| formula | space group | system | functional | remark | result |
|---|---|---|---|---|---|
| SnHf4C2Se | P-6m2 | (11-20) slab, 8.4 Å thick film | r²SCAN+SOC | doubtful: it includes the strain energy of another functional's geometry | surface energy 2.11 J/m² |
| RbCaCl3 | P4/mbm | (100) surface, 11.1 Å film | PET-MAD-S 1.6 (machine-learned potential) | - | surface energy 0.30 J/m² |
| VTa8 | I4/mmm | Sc atom occupying a Ta lattice site (14-fold site), site fraction 1/24 | SG4 | doubtful: it includes the strain energy of another functional's geometry | substitution energy 0.80 eV |
| Hf3ZrN4 | P-6m2 | C substituting for N (next to 6 Hf), 1 in 16 | v2-sregTM | - | density of states within about 0.4 eV of the Fermi level 0.247 states/eV per atom |
| Al8Cu3Ni3Ir2 | P4mm | Zn atom occupying a Cu lattice site (next to 8 Al, 1 Cu and 5 Ir), site fraction 1/6 | HSE | - | density of states within about 0.4 eV of the Fermi level 0.252 states/eV per atom |
| Bi4Ti3Ca | Fmmm | - | r²SCAN+rVV10 | - | density of states within about 0.4 eV of the Fermi level 0.446 states/eV per atom |
| RuPt6Pd | P4/mmm | neutral Pt vacancy (next to 8 Pt and 4 Ru), 32-atom cell | r²SCAN | - | mean outward shift of the defect site's first shell of neighbours -0.072 Å; largest shift of a host atom 0.101 Å |
| InPtV6 | Pm-3 | neutral Pt on the In site, 32-atom simulation cell, with respect to the elemental phases | r²SCAN+rVV10 | - | defect formation energy -2.29 eV |
| NbVO4 | I41/a | - | r²SCAN | - | net moment 0.33 μB per atom |
| AlSrSiH | P3m1 | (11-20) slab, 16.8 Å thick film | HSEsol | - | ionization potential 4.35 eV |
| ZrSe2Br2 | C2/m | neutral Se vacancy (site 2 of 2), 30-atom cell, from the pure elements | r²SCAN+D3(BJ)-ATM | - | defect formation energy 0.37 eV |
| YMg6Ca2 | P6/mmm | (10-10) slab, 7.9 Å thick film | r²SCAN+SOC | doubtful | density of states within about 0.2 eV of the Fermi level 1.010 states/eV per atom |
| Al10WNb | P312 | Hg atom occupying an Al lattice site (site 2 of 5), site fraction 1/40 | BLYP | - | density of states within about 0.4 eV of the Fermi level 0.408 states/eV per atom |
| Pt2RhB | Pmmn | neutral Pt vacancy, supercell size: 32 atoms | HSE | - | density of states within about 0.4 eV of the Fermi level 0.475 states/eV per atom |
| Cu8Pd | - | (100) film, ~12 Å slab cut parallel to the {110} planes of the cubic parent structure | GGA-PBEsol | doubtful | density of states within about 0.2 eV of the Fermi level 0.341 states/eV per atom |
| Ir5Ru9 | P3m1 | Cu atom occupying an Ir lattice site (site 2 of 5), 6.67% Cu-doped | HSE | - | density of states within about 0.4 eV of the Fermi level 0.693 states/eV per atom |